Within optB86b-vdW, a van der Waals bilayer of MoSSe in AbA BcB registry with the S sides of its two S-Mo-Se layers facing each other (under a vertical pressure of 4 GPa, sites lettered from the bottom, anions in capitals) (remark: not checked against measurements) is found to have a dipole potential step (upper vacuum relative to lower vacuum) of -124.3 mV, an interlayer shear mode frequency in the rigid-layer approximation of 30.3 cm-1, a wavenumber of the rigid-layer breathing mode of 52.7 cm-1, a VB1–VB2 splitting at K of 132 meV and a change in average atomic-site electrostatic potential from the bottom layer to the top layer of -121.2 mV. Within PBEsol, a 4-atom Sn cluster on bare β-Si<sub>3</sub>N<sub>4</sub>(0001) (unreacted with the surface) (remark: the same calculation in r2SCAN+rVV10 missed its lab check; the surface is metastable, as it has a lower form) is found to have an E(heaped or upright) − E(flat-lying) of 1.17 eV. Within ωB97X-D3(BJ), gaseous Y(NH2)(NMe2)2⁺ (doublet, cation of: amidobis(dimethylamido)yttrium) is found to have a center-to-ligand d<sub>min</sub>(Y–N) of 2.068 Å, a longest center-to-ligand Y–N distance of 2.397 Å, a smallest ∠(N–Y–N) of 100 deg and a widest angle at yttrium between two Y–N bonds of 114 deg. the TS of the protolysis SiHCl<sub>3</sub>(g) + CH<sub>3</sub>CH<sub>2</sub>OH(g) → SiCl<sub>3</sub>OCH<sub>2</sub>CH<sub>3</sub>(g) + H<sub>2</sub>(g) (singlet path) was studied in ωB97X-D3(BJ), where its d(H–H) of the forming bond equals 1.11 Å and its Mayer bond order of the nascent H–H bond equals 0.37. Within rev-vdW-DF2 with HSE06 band edges, a Nb<sub>Al</sub> center in ordered AlSb<sub>0.75</sub>As<sub>0.25</sub> (P-43m) (an ordered alloy, with the pure elements as reservoirs) (remark: not checked against measurements) is found to have a defect formation energy E^f for a mid-gap Fermi level of 2.56 eV and a favoured charge state with the Fermi energy at the middle of the band gap of 0.00 e. Within r²SCAN, migration of the Li<sub>Zn</sub>–v<sub>Zn</sub> pair in zinc-blende ZnS (F-43m) (path: the lowest for long-range travel, charge -3) (remark: the pair may not be bound; not checked against measurements) is found to have an E<sub>m</sub>(ΔV/V<sub>0</sub> = -1.5%, hydrostatic strain) of 1.179 eV, an E<sub>m</sub>(ΔV/V<sub>0</sub> = +1.5%, hydrostatic strain) of 1.199 eV, a diffusion barrier with -2% equibiaxial strain applied in the (001) plane (most favourable orientation) of 1.038 eV, a diffusion barrier with +2% equibiaxial strain applied in the (001) plane (most favourable orientation) of 1.110 eV, an activation energy for migration in the most favorable orientation, uniaxially stressed along [110] to -1% strain of 1.141 eV and an activation energy for migration in the most favorable orientation, uniaxially stressed along [110] to +1% strain of 1.173 eV. Within transition-state theory on r²SCAN+rVV10 with RPBE's prefactor, a single Zn adatom at a close-packed step of fcc Co(100) (remark: this method missed its lab check on barriers; the prefactor is assumed, and may be tenfold off) is found to have a frequency per pathway of exchange descent at the step edge at 25 °C of 0.38 s⁻¹, a frequency per pathway of exchange descent at the step edge at 100 °C of 150 s⁻¹, a frequency per pathway of exchange descent at the step edge at 250 °C of 140000 s⁻¹ and a frequency per pathway of exchange descent at the step edge at 400 °C of 6.1e+06 s⁻¹. Within r²SCAN+rVV10, interstitial Pd in stibnite Sb2S3 (Pnma) is found to have a palladium Bader net charge at a total defect charge of +4 of 0.41 e, a palladium Bader net charge at a total defect charge of +2 of 0.25 e, a palladium Bader net charge at a total defect charge of 0 of 0.00 e and a palladium Bader net charge at a total defect charge of -2 of -0.21 e. Within r²SCAN, a metal with a share of the trapped electrons at an O vacancy holding one H (charge -1; with two electrons trapped on metals) in amorphous In-Ga-Zn oxide (In:Ga:Zn = 2:3:1) (remark: such values missed their lab check, which had only other elements; a learned potential made the glass; some sites may ionize in a larger cell; some sites aren't minima in HSE06; some sites include a lasting rearrangement of the glass; most sites are probably less stable than at charge +1) is found to have an absolute value of C_Q(¹¹⁵In), averaged over 26 In-occupied sites of 248 MHz, a minimum magnitude of the ¹¹⁵In quadrupolar coupling constant C_Q over 26 In sites of 95 MHz, an upper end of the range of ¹¹⁵In C_Q magnitudes at 26 indium sites of 392 MHz, a ¹¹⁵In NQCC (C_Q) magnitude scatter (1σ, N = 26 In sites) of 76 MHz, an absolute value of C_Q(¹¹⁵In), averaged over the 6 sites with 3-fold oxygen coordination of 292 MHz and an absolute value of C_Q(¹¹⁵In), averaged over the 14 sites with 4-fold oxygen coordination of 239 MHz. A Hf<sub>Nb</sub> center in niobium mononitride (NbN) (P-6m2) (rich limits set by the pure elements or spontaneous vacancies, ignoring other compounds) was studied in r²SCAN (remark: not checked against measurements), where its solution energy of Hf under Nb-rich conditions, relative to bulk Hf equals -0.35 eV and its solution energy of Hf under N-rich conditions, relative to bulk Hf equals -3.00 eV. Within ωB97M-V/SMD//B3LYP-D4, the wet-chemical oxidation of the Si-H bond of edge SiH-H on an H-capped Si₁₀ cluster approximating a Si(100) surface, by H<sub>2</sub>O<sub>2</sub> with added NH<sub>3</sub>, in water (3 further explicit waters, etchant at 1 mol/L, its parts already together, multistep oxidation) (remark: this method missed its lab check) is found to have an E<sub>el</sub>(reactant complex) − E<sub>el</sub>(separated reactants) of -28.7 kJ mol⁻¹, an electronic energy of the first transition state (Si-O bond formation) relative to the separated reactants of 3.5 kJ mol⁻¹, an electronic energy of the intermediate (IM, adduct) relative to the separated-reactant asymptote of -18.5 kJ mol⁻¹ and an electronic energy of the post-reaction complex with respect to the separated reactants of -458.6 kJ mol⁻¹. Within r²SCAN, an O atom (bonded to 3 In; 3.51 Å from the defect) at an O vacancy holding one H (charge -1; as H on metal; the missing O was bonded to 3 In; nearest metals In at 1.9 Å, In at 2.0 Å, In at 3.4 Å, In at 3.5 Å and Zn at 3.5 Å) in indium zinc oxide (amorphous, 5 In per 1 Zn) (remark: not checked against measurements; a learned potential made the glass; it may ionize in a larger cell; metals trap two of the electrons, and in HSE06 such forms are almost never as stable as charge +1; without the cell's charged background, about 0.2 eV higher per unit of positive charge; with the core hole its sign may differ) is found to have an O 1s BE shift (initial state only) vs. mean O BE of the defect-free film of -0.06 eV and a defect-induced initial-state shift in the O 1s binding energy of the same atom of -0.01 eV. Within r²SCAN, Rh vacancy (v<sub>Rh</sub>) diffusion in rhodium aluminide (RhAl) (Pm-3m) (self-diffusion) is found to have a defect-induced volume change upon relaxation, lowest-energy state of -4.2 Å^3 and a transition-state relaxation volume of 2.3 Å^3. Within CCSD(T)//ωB97X-D3(BJ), the gas-phase protolysis Si(CH3)3(NH2) + NH3 → Si(CH3)2(NH2)2 + CH4 is found to have a Δ<sub>r</sub>H(298 K) of -67.4 kJ mol⁻¹. The band of the symmetric C-H stretch of CH2 bonded to C and Zn (one mode per cell) at the reacting site after the step O-SiMe3* + ZnEt2 → O-ZnEt* + SiMe3Et (earlier: SiMe3(NMe2) binds at O-H and loses NMe2 as HNMe2) on Q³ α-cristobalite SiO<sub>2</sub>(101) surface (4.9 SiOH nm⁻²) (1.6 nm² cell) was studied in rev-vdW-DF2 (remark: such values missed their lab check in r2SCAN+rVV10; the product may have lower forms), where its harmonic frequency ω equals 2912 cm-1. Within PBEsol on HSE06 geometries, Be<sub>Ga</sub>–Ca<sub>Ga</sub> in wurtzite gallium(III) nitride (P6<sub>3</sub>mc) (charge -1, spin 1/2, about C1 symmetry, nucleus: Ga with 4 N at 1.91 to 1.98 Å, 1.98 Å from the atom with the most spin) (remark: the isotropic part lacks core polarization) is found to have an A<sub>iso</sub>(⁶⁹Ga) of -69.1 MHz and an anisotropic part (A∥ − a<sub>iso</sub>)/2 of the ⁶⁹Ga hyperfine interaction of -2.51 MHz.